First-principles data

In3 Ir2, slab model of the (0001) surface, ca. 11 Å thick, outermost indium exchanged for gallium | DFT-HSE06 | calculated band gap: 0.00 eV